First-principles data

Si(111) (Fd$\bar{3}$m)/RbTmO$_{2}$(10$\bar{1}$4) (R$\bar{3}$m)
functional: r²SCAN+rVV10
shortest interatomic distance across the interface: 1.68 Å